Simulation summary

At the r2SCAN ΔSCF on r2SCAN+rVV10 geometries level, an N atom (bonded to C and W, and to Si of the surface) of intact adsorbed W(NtBu)2(NMe2)2 on adsorbate-free β-Si3N4(0001) (coverage 0.67 × 10¹⁴ cm⁻²) (remark: its lab check passed, but had no case like this; the surface is metastable, as it has a lower form; partly dissociated, with a bond stretched by over 18%; less sure, as electrons probably drifted into a level that the hole pulls down) shows a N 1s core-level binding energy (CLBE, from the surface's pre-adsorption vacuum level, aligned to one measured peak) of 402.76 eV, a N 1s relative binding energy (substrate line set to zero) of 0.13 eV and a final-state contribution to the N 1s core-level shift relative to the substrate peak of -0.68 eV.

At the HSE06 ΔSCF on r2SCAN+rVV10 geometries level, an N atom (in F2N; bonded to 2 F, and to N of the surface) of reacted NF3 (split into F2N (on N) and F (on Hf)) on aminated m-HfO2(001) (3.8 μ-NH2 nm⁻², 3.8 μ-OH nm⁻²) (coverage 0.95 × 10¹⁴ cm⁻²) (remark: its lab check passed, but had no case like this; the surface is metastable, as it has a lower form; other products may be lower; less sure, as electrons probably drifted into a level that the hole pulls down) shows a N 1s core-level binding energy (CLBE, from the surface's pre-adsorption vacuum level, aligned to one measured peak) of 410.37 eV.

According to PBEsol ΔSCF on r2SCAN+rVV10 geometries, an N atom (in a molecule with no bond to the surface; bonded to 2 C and Zr; accepting an H bond from O; one of 3 alike) of intact adsorbed ZrCp(NMe2)3 on α-cristobalite SiO2(101) slab with single (Q3) silanols at a coverage of 4.9 nm⁻² (coverage 0.61 × 10¹⁴ cm⁻²) (remark: its lab check passed, but had no case like this; at best metastable, as a reacted form is lower) has a N 1s core-level binding energy (CLBE, from the surface's pre-adsorption vacuum level, aligned to one measured peak) of 403.72 eV.